Simulation summary

Calculations on hydrolysis of the Si–N bond in the silicon nitride cluster model SiF3-NHSi(OH)3 by water in aqueous solution (pure water, 3 explicit water molecules added, via the associative pathway) with r2SCAN-D4/SMD//B3LYP-D4 (remark: this method missed its lab check; in ωB97M-V/SMD it lies below a neighboring minimum, so is no barrier from that side) yield a ΔG‡(TS2, H transfer) measured from the separated reactants at 25 °C of -6.7 kJ mol⁻¹.
Calculations on the reaction Si(CH3)(NH2)2-NHSiH3 + HF + HCl (aq, Si-N cleavage, SiCN cluster model) (3 additional explicit water molecules, 1 M preassociated etchant, associative pathway) with LC-ωPBE-D3(BJ)/SMD//B3LYP-D4 (remark: this method missed its lab check; in ωB97M-V/SMD it lies below a neighboring minimum, so is no barrier from that side) yield a G(TS2, 2 H transfers) − G(separated reactants) at 25 °C of -53.2 kJ mol⁻¹ and a free energy of the H-transfer transition state TS3 relative to the isolated reactants at 25 °C of -54.1 kJ mol⁻¹.
With ωB97M-V/SMD//B3LYP-D4, we obtain for the oxidation of the Si-Si bond in the Si(OH)3-Si(SiH3)(GeH3)2 cluster (a model for SiGe) by CH3C(O)OOH in aqueous medium (reactants plus 3 explicit H2O, etchant conc. 1 M, multistep oxidative route) (remark: this method missed its lab check; in ωB97M-V/SMD it lies below a neighboring minimum, so is no barrier from that side) a ΔG‡(TS2, H transfer) measured from the separated reactants at 25 °C of 55.3 kJ mol⁻¹.
Calculations on the attack of aqueous OH⁻ on the SiGe cluster model Si(OH)3-Si(SiH3)(GeH3)2 with cleavage of the Si–Si bond (microsolvated by 3 extra waters, 1 mol/L etchant, associative route) with ωB97M-V/C-PCM//B3LYP-D4 (remark: this method missed its lab check; in ωB97M-V/SMD it lies below a neighboring minimum, so is no barrier from that side) yield a ΔG‡ of TS2 (Si–Si scission, 25 °C) measured from the separated reactants of -5.0 kJ mol⁻¹.
With ωB97M-V/SMD//B3LYP-D4, we obtain for the cleavage of the Si–O bond in the Ga silicate model cluster SiF3-OGa(OH)2(H2O) by aqueous HF2⁻ (microsolvated by 3 extra waters, 1 mol/L etchant, associative route) (remark: this method missed its lab check; in ωB97M-V/SMD it lies below a neighboring minimum, so is no barrier from that side; includes the metal's uptake of water; the metal may hold too few waters; forms with a further bridge, which can be much lower, were left out) a G(TS2, 2 H transfers) − G(separated reactants) at 25 °C of -28.4 kJ mol⁻¹ and a Gibbs free energy of the fourth transition state (3 H transfers) relative to the separated reactants at 25 °C of -28.2 kJ mol⁻¹.
With LC-ωPBE-D3(BJ)/SMD//B3LYP-D4, we obtain for the aqueous reaction Si(NH2)F2-N(SiH3)2 + H2F3⁻ (Si–N scission, SiN_x cluster model) (microsolvated by 3 extra waters, 1 mol/L etchant, associative route) (remark: this method missed its lab check; in ωB97M-V/SMD it lies below a neighboring minimum, so is no barrier from that side) a G(TS2, 2 H transfers) − G(separated reactants) at 25 °C of -1.5 kJ mol⁻¹.
With ωB97M-V/SMD//B3LYP-D4, we obtain for Si-C oxidation in SiF3-CH2SiH3 (SiC or SiCO cluster model) by H2O2, aqueous (reactants plus 3 explicit H2O, etchant conc. 1 M, multistep oxidative route) (remark: this method missed its lab check; probably too high, as this functional overestimates saddles with a long O-O bond) a Gibbs energy of the second transition state relative to the separated reactants (Si-O forms, C-O forms, Si-C breaks, O-O breaks and H transfer, 25 °C) of 132.3 kJ/mol.
Calculations on Ta2O5 etching by aqueous HF2⁻ plus NH4⁺ (cluster TaO(OH)2-OTaO(OH)2, Ta-O bond broken) (route starting with metal binding of the new group, in 1 M pre-associated etchant with 3 extra explicit solvent waters) with LC-ωPBE-D3(BJ)/SMD//B3LYP-D4 (remark: this method missed its lab check; the vibrations don't confirm a saddle; includes the metal's uptake of water; the metal may hold too few waters; forms with a further bridge, which can be much lower, were left out) yield a G_rel(TS2) at 25 °C (Ta–F bond making, isolated reactants = 0) of -106.3 kJ mol⁻¹.
With r2SCAN-D4/SMD//B3LYP-D4, we obtain for the aqueous cleavage of the Si-N bond of SiH(OH)2-NHSiH3 (a cluster model of silicon nitride) by H2F3⁻ (3 further explicit waters, etchant at 1 mol/L, associative path) (remark: this method missed its lab check; in ωB97M-V/SMD it lies below a neighboring minimum, so is no barrier from that side) a ΔG‡(TS2) with respect to the separated reactants for Si–N bond scission at 25 °C of -18.6 kJ mol⁻¹.
With ωB97M-V/SMD//B3LYP-D4, we obtain for neutral In–P bond hydrolysis in In(OH)2(H2O)–PH2 (InP cluster model) in water (hydrolysis in pure water, 6 additional explicit water molecules) (remark: this method missed its lab check; in ωB97M-V/SMD it lies below a neighboring minimum, so is no barrier from that side; includes the metal's uptake of water; the metal may hold too few waters) a ΔG‡(TS2) with respect to the separated reactants for In–P bond scission at 25 °C of 15.8 kJ mol⁻¹.
Calculations on F⁻ attack on the Si-Si bond of SiH3-SiH3 in aqueous solution (silicon cluster model) (microsolvated by 6 extra waters, 1 mol/L etchant, associative route) with ωB97M-V/SMD//B3LYP-D4 (remark: this method missed its lab check; no saddle was found, so a constrained structure stands in for it) yield a ΔG‡ of TS2 (Si–Si scission, 25 °C) measured from the separated reactants of 80.4 kJ mol⁻¹ and a ΔG(TS3, Si–O formation) vs. separated reactants at 25 °C of 78.6 kJ mol⁻¹.
With LC-ωPBE-D3(BJ)/SMD//B3LYP-D4, we obtain for aq. H2O2 oxidation of Ge(SiH3)(OH)F-SiH3 (Ge-Si bond, SiGe cluster model) (reactants plus 3 explicit H2O, etchant conc. 1 M, multistep oxidative route) (remark: this method missed its lab check; in ωB97M-V/SMD it lies below a neighboring minimum, so is no barrier from that side) a Gibbs free energy of TS2 (Ge–Si bond cleavage with 2 H transfers) relative to the separated reactants at 25 °C of 74.3 kJ mol⁻¹.
Calculations on HF2⁻-mediated Si–Ge bond scission in the SiGe model cluster SiH2(GeH3)-GeH3 in water (microsolvated by 6 extra waters, 1 mol/L etchant, associative route) with ωB97M-V/C-PCM//B3LYP-D4 (remark: this method missed its lab check; no saddle was found, so a constrained structure stands in for it) yield a ΔG‡(TS2) with respect to the separated reactants for Si–Ge bond scission at 25 °C of 92.0 kJ mol⁻¹ and a Gibbs free energy of TS3 (Si–F bond formation with H transfer) relative to the separated reactants at 25 °C of 87.1 kJ mol⁻¹.
Calculations on the oxalic-acid wet-etch step that breaks the Zn-O bond of Zn(OH)(H2O)2-OZn(OH)(H2O)2 in water (cluster model of an IGZO- or ITO-type oxide of In, Ga, Zn or Sn) (3 added explicit waters, c(etchant) = 1 mol/L, via initial addition of the new group to the metal) with ωB97M-V/C-PCM//B3LYP-D4 (remark: this method missed its lab check; no saddle was found, so a constrained structure stands in for it; includes the metal's uptake of water; the metal may hold too few waters; forms with a further bridge, which can be much lower, were left out) yield a G_rel(TS2) at 25 °C (Zn–O bond making, isolated reactants = 0) of -79.9 kJ mol⁻¹.
Calculations on Si-Si bond cleavage in SiF3-SiH2SiH3 (a cluster model of silicon) by OH⁻ in aqueous solution (microsolvated by 3 extra waters, 1 mol/L etchant, associative route) with DLPNO-CCSD(T)/CBS//B3LYP-D4 plus ωB97M-V/SMD solvation (remark: this method missed its lab check; in ωB97M-V/SMD it lies below a neighboring minimum, so is no barrier from that side) yield a G(TS2, 2 H transfers) − G(separated reactants) at 25 °C of 26.2 kJ mol⁻¹.
With ωB97M-V/C-PCM//B3LYP-D4, we obtain for the breaking of the In-O bond in a cluster model of In2O3, InF2(H2O)-OIn(OH)2(H2O), by aqueous H2O2 along a pathway that preserves the latter's O-O bond (3 added explicit waters, c(etchant) = 1 mol/L, via initial addition of the new group to the metal) (remark: this method missed its lab check; in ωB97M-V/SMD it lies below a neighboring minimum, so is no barrier from that side; includes the metal's uptake of water; the metal may hold too few waters; forms with a further bridge, which can be much lower, were left out) a ΔG‡(TS2, H transfer) measured from the separated reactants at 25 °C of -99.7 kJ mol⁻¹.
With r2SCAN-D4/SMD//B3LYP-D4, we obtain for neutral Si–O bond hydrolysis in SiF3–OSi(OH)3 (SiO2 cluster model) in water (pure water, 6 explicit water molecules added, via the associative pathway) (remark: this method missed its lab check; in ωB97M-V/SMD it lies below a neighboring minimum, so is no barrier from that side) a ΔG‡(TS2, H transfer) measured from the separated reactants at 25 °C of -21.9 kJ mol⁻¹.
Calculations on the aqueous cleavage of the Si-N bond of SiF3-NHCH3 (a cluster model of SiCN) by HF with H3O⁺ (3 further explicit waters, etchant at 1 mol/L, its parts already together, associative path) with ωB97M-V/SMD//B3LYP-D4 (remark: this method missed its lab check; no saddle was found, so a constrained structure stands in for it) yield a ΔG_TS2 (Si-F bond forming + H transfer, T = 25 °C, relative to the free reactants) of -26.6 kJ mol⁻¹.
With LC-ωPBE-D3(BJ)/SMD//B3LYP-D4, we obtain for the breaking of the Si-N bond by F⁻(aq) in silicon nitride modeled as the cluster SiF3-NHSiH3 (microsolvated by 2 extra waters, 1 mol/L etchant, associative route) (remark: this method missed its lab check; in ωB97M-V/SMD it lies below a neighboring minimum, so is no barrier from that side) a G_rel(TS2) at 25 °C (Si–O bond making, isolated reactants = 0) of -2.5 kJ mol⁻¹.
Calculations on aqueous Si-N scission with the HF/H3O⁺ pair as the etchant (SiF3-N(CH3)SiH3 cluster for SiCN) (3 additional explicit water molecules, 1 M preassociated etchant, associative pathway) with ωB97M-V/SMD//B3LYP-D4 (remark: this method missed its lab check; in ωB97M-V/SMD it lies below a neighboring minimum, so is no barrier from that side) yield a ΔG‡(TS2, H transfer) measured from the separated reactants at 25 °C of 23.6 kJ mol⁻¹.
Calculations on water-induced B-N bond scission in the B(NH2)2-NHB(NH2)2 model cluster for boron nitride, aqueous phase (pure water, 3 explicit water molecules added, via the associative pathway) with ωB97M-V/C-PCM//B3LYP-D4 (remark: this method missed its lab check; in ωB97M-V/SMD it lies below a neighboring minimum, so is no barrier from that side) yield a ΔG‡(TS2, H transfer) measured from the separated reactants at 25 °C of 57.0 kJ mol⁻¹ and a free energy of the H-transfer transition state TS3 relative to the isolated reactants at 25 °C of 61.9 kJ mol⁻¹.
With r2SCAN-D4/SMD//B3LYP-D4, we obtain for the aqueous cleavage of the Ge-Ge bond of GeH(OH)2-GeH3 (a cluster model of germanium) by acid hydrolysis with H3O⁺ (extra explicit H2O: 3, etchant: 1 mol/L, pathway: direct, no adduct) (remark: this method missed its lab check; in ωB97M-V/SMD it lies below a neighboring minimum, so is no barrier from that side; probably too high, as the hydronium must stay beside the bond) a G(TS2, 2 H transfers) − G(separated reactants) at 25 °C of 157.9 kJ mol⁻¹.
With ωB97M-V/SMD//B3LYP-D4, we obtain for oxidation by aqueous HO2⁻ of the Si–H bond in silicon modeled as a Si(SiH3)3–H cluster (reactants plus 2 explicit H2O, etchant conc. 1 M, multistep oxidative route) (remark: this method missed its lab check; probably too high, as this functional overestimates saddles with a long O-O bond) a G_rel of TS2 (H–O formation + Si–H scission + O–O scission + H transfer, 25 °C, zero at isolated reactants) of 98.5 kJ mol⁻¹.
Calculations on Si–N bond cleavage in SiF3-NHCH3 (a cluster model of SiCN) by F⁻ in aqueous solution (microsolvated by 3 extra waters, 1 mol/L etchant, associative route) with ωB97M-V/C-PCM//B3LYP-D4 (remark: this method missed its lab check; in ωB97M-V/SMD it lies below a neighboring minimum, so is no barrier from that side) yield a G_rel(TS2) at 25 °C (Si–O bond making, isolated reactants = 0) of 9.2 kJ mol⁻¹ and a ΔG‡ of TS3 (step with 3 H transfers) with respect to the separated reactants at 25 °C of 4.5 kJ mol⁻¹.
Calculations on the reaction of SiH(OH)2-NHSiH3 (Si3N4 cluster model) with two HF in water to break the Si–N bond (3 additional explicit water molecules, 1 M preassociated etchant, associative pathway) with r2SCAN-D4/SMD//B3LYP-D4 (remark: this method missed its lab check; in ωB97M-V/SMD it lies below a neighboring minimum, so is no barrier from that side) yield a ΔG‡(TS2) with respect to the separated reactants for Si–N bond scission at 25 °C of -15.2 kJ mol⁻¹.
With r2SCAN-D4/SMD//B3LYP-D4, we obtain for the aqueous cleavage of the Sc-O bond of Sc(OH)2(H2O)-OSc(OH)2(H2O) (a cluster model of Sc2O3) by H3PO4 (3 further explicit waters, etchant at 1 mol/L, a path on which the metal first binds the new group) (remark: this method missed its lab check; includes the metal's uptake of water; the metal may hold too few waters; forms with a further bridge, which can be much lower, were left out) a ΔG_TS2 (Sc-O breaking + H transfer, T = 25 °C, relative to the free reactants) of -119.7 kJ mol⁻¹.
With PBE0-D3(BJ)/SMD//B3LYP-D4, we obtain for Si-Si bond cleavage in Si(SiH3)(OH)2-SiH3 (a cluster model of silicon) by OH⁻ in aqueous solution (microsolvated by 4 extra waters, 1 mol/L etchant, associative route) (remark: this method missed its lab check; in ωB97M-V/SMD it lies below a neighboring minimum, so is no barrier from that side) a ΔG‡ of TS2 (Si–Si scission, 25 °C) measured from the separated reactants of 15.6 kJ mol⁻¹.
Calculations on the aqueous cleavage of the Si-O bond of Si(C(CH3)3)(OH)2-OSiH3 (a cluster model of a low-k film or a silane's monolayer) by water (helped by H3PO4) (3 further explicit waters, etchant at 1 mol/L, associative path) with LC-ωPBE-D3(BJ)/SMD//B3LYP-D4 (remark: this method missed its lab check; in ωB97M-V/SMD it lies below a neighboring minimum, so is no barrier from that side; a structure keeps a stray imaginary mode) yield a ΔG_TS2 (Si-O breaking + H transfer, T = 25 °C, relative to the free reactants) of 109.8 kJ mol⁻¹.
With r2SCAN-D4/SMD//B3LYP-D4, we obtain for aqueous-phase rupture of the Ti–N linkage in TiF3-NHTi(OH)3, a molecular model of surface-oxidised titanium nitride, by HF together with H3O⁺ (route starting with metal binding of the new group, in 1 M pre-associated etchant with 3 extra explicit solvent waters) (remark: this method missed its lab check; in ωB97M-V/SMD it lies below a neighboring minimum, so is no barrier from that side; includes the metal's uptake of water; the metal may hold too few waters; forms with a further bridge, which can be much lower, were left out) a ΔG‡(TS2, H transfer) measured from the separated reactants at 25 °C of -79.5 kJ mol⁻¹.
With r2SCAN-D4/SMD//B3LYP-D4, we obtain for the aqueous cleavage of the Si-Si bond of SiHF-Si on an edge of a ten-atom cage cut from silicon and capped with H, as on a (100) face (a cluster model of silicon) by water (helped by NH3) (3 further explicit waters, etchant at 1 mol/L, associative path) (remark: this method missed its lab check; no saddle was found, so a constrained structure stands in for it) a ΔG‡ of TS2 (Si–Si scission, 25 °C) measured from the separated reactants of 25.9 kJ mol⁻¹.
With r2SCAN-D4/SMD//B3LYP-D4, we obtain for SiGe etching by aqueous HF2⁻ plus NH4⁺ (cluster Si(GeH3)2(OH)-GeH3, Si-Ge bond broken) (3 additional explicit water molecules, 1 M preassociated etchant, associative pathway) (remark: this method missed its lab check; no saddle was found, so a constrained structure stands in for it) a ΔG‡(TS2) with respect to the separated reactants for Si–Ge bond scission at 25 °C of 63.3 kJ mol⁻¹.
Calculations on the aqueous oxidation of the In-Sb bond of InCl2(H2O)-SbH2 (a cluster model of InSb) by Br2 (3 further explicit waters, etchant at 1 mol/L, multistep oxidation) with LC-ωPBE-D3(BJ)/SMD//B3LYP-D4 (remark: this method missed its lab check; the vibrations don't confirm a saddle; includes the metal's uptake of water; the metal may hold too few waters) yield a ΔG‡(TS2) with respect to the separated reactants for In–Sb bond scission at 25 °C of -176.6 kJ mol⁻¹.